Computed values

SnPt4S7Se3 in P3m1, at 3 GPa / DFT-LDA / calculated band gap Eg 0.00 eV
K₂VBr₆ in Fm3̄m, no. 225, spins alternating (111) planes / r2SCAN meta-GGA / calculated band gap Eg 0.00 eV